Crystal	Space group	Case	Theory	Remark	Result
Si2N2O	Cmc21	vacancy of O, net spin 0 μB at charge 0 and 1 μB at charge -1	r²SCAN	such energies were too low in their lab check	optical ionization energy (vertical) for electron detrapping from charge -1 1.65 eV; photon energy of vertical emission on hole capture at charge -1, if radiative 3.98 eV
free-standing (100) film of 4 cation layers cut from body-centred tetragonal (P42/mnm) GaN	-	indexed with a = 5.5 Å, b = 5.5 Å, c = 3.2 Å, no adsorbates	r2SCAN+rVV10	not checked against measurements; the k-mesh can miss a band edge	mean IE of the two faces 5.82 eV; electron affinity E_vac − EC (avg. of both sides) 3.57 eV; calculated bandgap energy (counting any surface states) 2.26 eV
(11-20)-plane 180° domain wall of wz-Zn0.583Mg0.417O	-	armchair domain wall, single random-alloy snapshot (240 sites)	LDA on r2SCAN+rVV10 geometries	not checked against measurements	domain wall energy 200 mJ/m²; mean domain-wall motion barrier (rigid planar wall, one step) 136 mJ/m²
fourth transition state in the aqueous cleavage of the Si-O bond of Si(OH)2-O in the ring Si(OH)2O(Si(OH)2O)3 (a cluster model of SiO2) by HF	-	3 further explicit waters, etchant at 1 mol/L, associative path; at this point: Si-O breaks	B3LYP-D4/C-PCM	-	Si(central)–O(leaving) bond length 2.242 Å; abs(ν_imag) 115 cm-1
phenol adsorbed on hydroxylated α-Al2O3(0001), with 15.3 bridging OH per nm²	-	not dissociated, surface concentration 0.73E14 cm-2	RPBE-D3//r2SCAN+rVV10	not checked against measurements	binding energy to the surface (negative if bound) -0.91 eV
an isolated pair of neutral Cu and Sb atoms	-	lowest electronic state found, head-on collision, by centre-of-mass energy	scalar-relativistic LDA	not checked against measurements	apsis of the collision at 1000 eV 0.627 Å; apsis of the collision at 3000 eV 0.4528 Å
gaseous CrOCl2	-	name: dichlorooxochromium	ωB97M-V//ωB97X-D3(BJ)	not checked against measurements; spin-contaminated	IP_vert 10.96 eV; anion VDE 3.49 eV
CoAl	Pm-3m	interstitial S, most stable site, S next to 4 Co and 2 Al	r²SCAN	run without spin, though r2SCAN would give the crystal moments	S Bader charge -1.55 e; sulfur atomic volume V from Bader partitioning 14.8 Å^3
Cl in place of one Mo atom 1.7 Å below the Si-terminated hexagonal MoSi2(10-11) surface	-	Cl relaxes off the site	BEEF-vdW on rescaled rev-vdW-DF2 geometries	the same calculation in rev-vdW-DF2 missed its lab check on pure metals; a host atom moved far off its site; metastable, as a structure with a displaced host atom lies lower	formation energy of substitutional Cl on the Mo site relative to HCl(g) − 1/2 H2(g) and Mo(s) 2.02 eV
amorphous SiO2 with 4.1 OH per 100 Å² of surface	-	reaction O-[C5H13O2Si]* + Ru(EtCp)2 → O-Ru(EtCp)* + [C5H13O2Si]EtCp (Ru(EtCp)2 = bis(ethylcyclopentadienyl)ruthenium) at a full inhibitor layer of trimethoxy(propyl)silane (bound by Si(nPr)(OMe)3 + H* → SiC5H13O2* + CH4O; 2.8 per nm²), 1.45 nm² periodic slab, gas held at 10 Pa	transition-state theory on HSE06-D3(BJ)//r2SCAN+rVV10	not checked against measurements; from a constrained structure, not a true saddle; one patch of a glass that a learned potential made; the final products' energy is unknown; the slab has a lower form; with estimated vibrations	log10 of the site-normalised net rate (s⁻¹) at 150 °C, parallel reactions not considered -69.0; log10 of the site-normalised net rate (s⁻¹) at 250 °C, parallel reactions not considered -56.5; log10 of the site-normalised net rate (s⁻¹) at 350 °C, parallel reactions not considered -47.9
WC	P-6m2	vacancy-mediated lithium diffusion, occupying the W lattice site, associated with a missing W atom	optB86b-vdW on r2SCAN geometries	the same calculation in r2SCAN missed its lab check	Q at fixed vacancy concentration 2.45 eV
isolated neutral As–Hf atom pair	-	state: lowest found, energy reference: free atoms	scalar-relativistic CCSD(T)	not checked against measurements; lacks spin-orbit coupling, which matters here	interatomic potential at 1 Å 183.1 eV; interatomic potential at 1.1 Å 116.2 eV; interatomic potential at 1.2 Å 74.48 eV; interatomic potential at 1.4 Å 31.08 eV; interatomic potential at 1.5 Å 19.34 eV; interatomic potential at 1.6 Å 11.40 eV
vacuum-separated HfO2 (112) slab containing 8 cation planes and constructed from the tetragonal structure (space group P42/nmc)	-	orientation referred to a 3.6 Å × 3.6 Å × 5.2 Å cell, in-plane strain εxx = εyy = -3%, uncovered faces	one-shot HSE06 on r2SCAN+rVV10 orbitals and geometries	not checked against measurements; it may have no barrier to the lower form; only metastable	surface energy (mean of both faces, relative to the equally strained crystal) 1.55 J/m²; E − E_bulk(monoclinic P21/c, unstrained) 632.0 meV per cation
interstitial H near the interface of SiO2 with GaN of either polarity	-	in a-SiO2, 0.1 Å from the SiO2/GaN(000-1) interface (N face, interface 2), bound to 1 N for q = +1 and 1 Si for q = -1	HSE06	one site in one model; one charge is only metastable; this method missed its lab check; includes rebonding	mass-weighted distortion ΔQ (+1/-1) 9.7 amu^½ Å
bare Ru(0001)	-	ordered monolayer of the thiol C2H6S (R-SH → RS* + ½ H2, R = ethyl), 3.97 molecules per nm², 1 per cell	rev-vdW-DF2	this kind of calculation missed its lab check; such changes were mostly too negative	coating-induced work function change -2.26 eV
the gas-phase dissociative ionization e⁻ + TaF5(NCMe) → TaF5 + MeCN⁺ + 2 e⁻	-	NCMe: acetonitrile	B2GP-PLYP-D3(BJ)//ωB97X-D3(BJ)	not checked against measurements	thermochemical threshold at 0 K 13.10 eV
diamond-cubic Ge	Fd-3m	Ru on Ge's site, net spin 0 μB at charge 0 and 1 μB at charge -1	r2SCAN + one-dimensional multiphonon theory with HSE06 coupling	one charge would lose its carrier to a band; depends on the cell's size; such values missed their lab check badly, and real capture can be far faster	σn (direct multiphonon, 300 K, q = 0) 1.5e-17 cm²
bare RuAl(110)	-	F atom (bonded to Al of the surface) of reacted CF2 (split into CF (on Ru) and F (on Al)), coverage 1.00 per nm²	r2SCAN+rVV10	other products may be lower	bond length between adsorbate F and surface Al 1.76 Å; height z (z = 0 at the top heavy atom of the adsorbate-free surface) 1.5 Å
an isolated pair of neutral S and Ca atoms	-	lowest electronic state found, spin-unrestricted	scalar-relativistic r2SCAN	-	net number of unpaired electrons at 0.45 Å 2; net number of unpaired electrons at 0.5 Å 2; net number of unpaired electrons at 0.6 Å 2; net number of unpaired electrons at 0.7 Å 4; net number of unpaired electrons at 0.9 Å 2; net number of unpaired electrons at 1 Å 2
clean copper (111) surface	-	ordered monolayer of the thiol C11H22S (R-SH → RS* + ½ H2, R = undec-10-enyl)	optB88-vdW on rev-vdW-DF2 geometries	not checked against measurements; without the metal adatoms that real thiolates bind; a small difference, which magnifies errors	ΔE per added molecule (3.64 → 4.55 molecules/nm², ΔE < 0 favorable) -2.3 eV; ΔE per added molecule (4.55 → 5.21 molecules/nm², ΔE < 0 favorable) -2.2 eV
ligand dissociation step CpAl(CH3CH(CH2)CH3) → Al(CH3CH(CH2)CH3) + Cp on Al3Sc(111) (Al/Sc-terminated, all species adsorbed)	-	-	r2SCAN+rVV10//rev-vdW-DF2	the same calculation in rev-vdW-DF2 missed its lab check	intrinsic activation energy of the surface step, from the adsorbed reactant 0.12 eV
the aqueous cleavage of the Ge-H bond of Ge(SiH3)(OH)2-H (a cluster model of SiGe) by HF	-	3 further explicit waters, etchant at 1 mol/L, direct path with no adduct	DLPNO-CCSD(T)/CBS//B3LYP-D4 plus ωB97M-V/SMD solvation	this method missed its lab check; a lower path may exist; ωB97M-V's barriers for Ge and SiGe are far above those from measured etch rates	Gibbs free energy barrier at 25 °C (largest rise from the reactants or any preceding minimum) 132.7 kJ/mol; log10 of the pseudo-first-order Eyring rate constant per bond in s⁻¹ at 25 °C and 1 mol/L etchant -10.4
cubic GaP	-	V_Ga center, charge 0, spin 3/2, about Td symmetry, nucleus: Ga with 4 P at 2.36 to 2.38 Å, 2.36 Å from the atom with the most spin, mean of 12 alike	DD-PBE0 on HSE06 geometries	-	Voronoi atomic spin population ρ 0.016 electrons
hydroxylated hexagonal La2O3(0001) (10.0 OH/nm²)	-	O atom (in CH3O3S; bonded to S; accepting an H bond from O) of the adsorbed product of the step OH* + MeSO3H → O3SMe* + H2O, surface coverage 0.83 nm⁻²	PBEsol ΔSCF on r2SCAN+rVV10 geometries	its lab check passed, but had no case like this; one of several forms of this termination; the surface is metastable, as it has a lower form; the substrate's O line converged slowly; the product may have lower forms; a little less sure, as it converged slowly	XPS chemical shift of O 1s from the substrate component 3.77 eV
interstitial H near the interface of amorphous ZrO2 on amorphous SiO2	-	1.3 Å into the amorphous SiO2 from interface 1, bonded to 1 O at charge +1, bonded to 1 Si at charge -1	HSE06	one site in one model; its depth differs with its charge	total spin magnetization in charge state -1 0.00 μB; minimum bond length at the H atom (H–Si bond), charge state -1 1.435 Å; IAO charge of the H atom, charge state -1 -0.16 e
reduced-density amorphous InGaZnO4 (ρ = 4.75 g cm⁻³)	-	In atom (neighbours O at 2.07, 2.10, 2.14, 2.22 and 2.24 Å; nearest metal Zn at 3.17 Å; 4.54 Å from the defect) at an O vacancy (charge +1; the missing O was bonded to 2 In and 1 Ga; nearest metals Ga at 1.8 Å, In at 2.3 Å, In at 2.6 Å, Zn at 2.7 Å and Ga at 3.1 Å)	HSE06 on r2SCAN geometries	not checked against measurements; a learned potential made the glass; this method's Ga and In couplings were 30 to 70% too small in two measured radicals; the isotropic part lacks core polarization; this form is never the stable one in HSE06	isotropic ¹¹⁵In HFCC 82.4 MHz; weakest principal hyperfine coupling to the indium-115 nucleus 80.6 MHz; principal hyperfine parameter Aii of ¹¹⁵In (second largest in magnitude) 81.2 MHz; ¹¹⁵In HFCC (largest-magnitude principal component) 85.4 MHz
thermal ALD of RhAl on Al/Rh-terminated RhAl(110) from RhF6, then AlCl3, then H2	-	doses: 10 Pa for 2 s then 100 Pa for 10 s then 100 Pa for 10 s, with 5 s purges	a mean-field microkinetic model on optB88-vdW//rev-vdW-DF2 (worse than guessing on published processes)	this model missed its lab check; saturation is unsure, as dense layers rebuild the surface; self-limited growth, off the film's composition, with solid AlF3 favoured; not yet steady	net Al loading per cycle at T = 100 °C 0.00 atoms/nm²; net Rh loading per cycle at T = 100 °C 0.36 atoms/nm²
reaction Ti(N(CH3)2)2(NH3)* → Ti(N(CH3)2)2* + NH3* on N/Ti-terminated TiN(100)	-	-	rev-vdW-DF2	-	d(Ti–N) at the transition state for the bond being cleaved 2.71 Å; absolute value of the transition-state imaginary frequency, frozen slab 153 cm-1; transition-state net Bader charge of the adsorbate 0.04 e; ΔZPE‡ (forward) -0.03 eV
amorphous In-Ga-Zn-O (In:Ga:Zn = 4:1:1)	-	Ga atom (bonded to 5 O; to 6 O without the defect; 3.56 Å from the defect) at interstitial H (charge -1; as H on metal; nearest metals In at 1.8 Å, In at 2.5 Å, In at 2.9 Å, Zn at 3.3 Å and Zn at 3.5 Å)	LAK on r2SCAN geometries	such values missed their lab check; a learned potential made the glass; usually not the lowest form at this charge; includes a lasting rearrangement of the glass	⁷¹Ga quadrupole coupling constant (C_Q) -18.6 MHz
self-trapped holes (peroxide, charge state +2) in amorphous In-Zn-O (In:Zn = 1:2)	-	on atoms within a few Å of an O site at the top of the valence band, originally bonded to Zn at 1.99 Å, In at 2.12 Å, In at 2.41 Å, Zn at 2.49 Å, Fermi level at the conduction band minimum, against the perfect film	HSE06	a learned potential made the glass; not checked against measurements, and a related check on crystals missed; one site in one model	ΔEf (charge +2) 2.58 eV
ZB InP	-	Fe_In center, neutral defect with 5 unpaired electrons, concentration 1 × 10²⁰ cm⁻³	PBEsol (partly with r2SCAN force constants) + T-matrix and Boltzmann transport	the same calculation in r2SCAN missed its lab check; leaves out scattering by the defect's spin or reorientation	reduction in lattice thermal conductivity at room temperature 45 %; additional thermal resistivity at room temperature 16 m K/kW
gas-phase dissociative ionization e⁻ + V(O)Me2 → VMe2 + O⁺ + 2 e⁻	-	-	CCSD(T)//ωB97X-D3(BJ)	not checked against measurements; some of this molecule's thresholds have a large triples correction	thermochemical threshold at 0 K 20.37 eV